Computed values

According to r2SCAN, a Zn atom (bonded to 4 O; 3.79 Å from the defect) at interstitial H (charge -1; as H on metal; nearest metals Zn at 1.7 Å, Ga at 1.8 Å, Zn at 2.2 Å, Zn at 3.0 Å and Zn at 3.1 Å) in non-crystalline Ga-Zn oxide of metal composition Ga:Zn = 1:5 (remark: such values missed their lab check; a learned potential made the glass; usually not the lowest form at this charge) has a zinc-67 quadrupolar coupling C_Q of -14.8 MHz and an electric field gradient asymmetry parameter of 0.83.
According to LAK on r2SCAN geometries, a Zn atom (neighbours O at 1.96, 2.00 and 2.04 Å; H at 1.59 Å; nearest metal Zn at 2.72 Å; 1.59 Å from the defect) at an O vacancy with one H 3.5 Å away (charge -1; as H on metal; the missing O was bonded to 1 In and 3 Zn; the metals nearest to the vacant site are In at 1.6 Å, Zn at 1.9 Å, Zn at 2.6 Å, Zn at 2.6 Å and Zn at 3.0 Å) in non-crystalline In-Zn oxide of metal composition In:Zn = 1:5 (remark: such values missed their lab check; a learned potential made the glass; metals trap two of the electrons, and in HSE06 such forms are almost never as stable as charge +1; includes a lasting rearrangement of the glass) has a zinc-67 quadrupolar coupling C_Q of 24.4 MHz and an electric field gradient asymmetry parameter of 0.75.
According to LAK on r2SCAN geometries, a Zn atom (bonded to 4 O at 1.97 to 2.14 Å) in amorphous Ga-Zn oxide (Ga:Zn = 1:2) (defect-free, quenched sample 6) (remark: such values missed their lab check; a learned potential made the glass) has a zinc-67 quadrupolar coupling C_Q of 24.2 MHz.
According to LAK on r2SCAN geometries, a Zn atom (bonded to 4 O at 1.97 to 2.01 Å) in amorphous In-Ga-Zn-O (In:Ga:Zn = 2:1:3) (defect-free quenched configuration #6) (remark: such values missed their lab check; a learned potential made the glass) has a zinc-67 quadrupolar coupling C_Q of 44.7 MHz.